First-principles data

Calculations on cubic MnRuPdAl [#216] with DFT-r2SCAN yield a unscreened plasma energy of free electrons of 3.59 eV, a lowest plasmon of 17.80 eV, a sunlight absorbed by an opaque piece of 45 %, a daylight through a 10 nm film of 23 % and a mean interband ε2 from 800 to 2500 nm of 34.

Calculations on tetragonal Ni5RhPt4 [#123] with DFT-r2SCAN yield a sizes of spin moments (with spin-orbit coupling, Ni) of 0.95 μB, a sizes of spin moments (with spin-orbit coupling, Rh) of 0.99 μB, a sizes of spin moments (with spin-orbit coupling, Pt) of 0.36 μB and a net spin moment (with spin-orbit coupling) of 6.78 μB per formula unit.

Calculations on Li4BeBr6 [Cc] with r²SCAN+rVV10 yield a theoretical least direct gap of 5.47 eV.

With r²SCAN+rVV10, we obtain for monoclinic Y6IrTe5 [#12] a shear modulus of 33.0 GPa, a Young's modulus of 82.5 GPa, a Poisson ratio of 0.25, a density of 6.47 g/cm³, a hydrostatic bulk modulus of 54.8 GPa and a universal anisotropy index of 0.41.

With r²SCAN+U, we obtain for monoclinic Ba7Fe7F34 [#12] a volume of 15 Å³ per atom.

Calculations on tetragonal BaRhPtIn2 [#129] with DFT-r2SCAN yield a colour CIELAB (L*) of 82, a colour CIELAB (a*) of 3, a colour CIELAB (b*) of 11 and a colour CIELAB (C*) of 11.

With DFT-r2SCAN, we obtain for orthorhombic V2Si [#62] a field gradient Vzz (Si) of -2.51 ×10²¹ V/m² and a field gradient's asymmetry (Si) of 0.42.

With DFT-r2SCAN, we obtain for rhombohedral BiTa3(PO4)6 [#146] a hole mass (in the ab plane) of 22 m_e and a hole mass (along c) of 23 m_e.

With r²SCAN+rVV10, we obtain for rhombohedral Rb4CeU3Te8 [#166] an electron mass (in the ab plane) of 0.51 m_e and an electron mass (along c) of 0.94 m_e.

Calculations on cubic CaY7 [#225] with DFT-r2SCAN yield an electrons outside the atoms per formula unit of 0.57.

With r²SCAN+rVV10, we obtain for triclinic C12H12Cl2CoN2 [#2] a field gradient Vzz (Co) of -6.12 ×10²¹ V/m², a field gradient's asymmetry (Co) of 0.43, a quadrupole coupling size (Co) of 62.1 MHz and a highest NQR line (Co) of 13.1 MHz.

Calculations on tetragonal HoMn12 [#119] with DFT-r2SCAN yield an absorption of a small sphere in water (400 to 700 nm) of 14 μm²/μm³ and an absorption of a small sphere in water (700 to 1350 nm) of 4.7 μm²/μm³.

Calculations on triclinic Li3V(PO4)2 [#2] with r²SCAN+U yield a net moment of 0.0 μB per atom.

Calculations on cubic Ni2TiGe [#225] with DFT-r2SCAN yield a reflectance (450 nm) of 52 %, a reflectance (550 nm) of 46 %, a reflectance (633 nm) of 46 % and a reflectance (650 nm) of 44 %.

Calculations on cubic RhSbF6 [#225] with DFT-r2SCAN yield an electrons per atom (filled shells, F 2p) of 5.6 and a band centre from the valence band top (filled shells, F 2p) of -4.44 eV.

With DFT-r2SCAN, we obtain for orthorhombic Rb(O2)2 [#64] a site moments (O) of 0.46 μB.